compound, system, method, remark, ¹¹⁵In quadrupolar coupling constant C_Q [MHz]
InGaZnO4 in the amorphous state, "In atom (bonded to 5 O; 3.22 Å from the defect) at an O vacancy holding two H (charge 0; as two H on metals; the missing O was bonded to 1 Ga and 3 Zn; nearest metals Zn at 1.7 Å, Zn at 1.9 Å, Zn at 2.5 Å, Ga at 3.1 Å and In at 3.4 Å)", HSE06 on r2SCAN geometries, "such values missed their lab check, which had only other elements; a learned potential made the glass", -198